vdW-DF2 run on benzotriazole adsorbed on bare Co(0001), coverage 1.19 per nm², intact finished: min. d(N–Co), adsorbate N to surface Co = 1.98 Å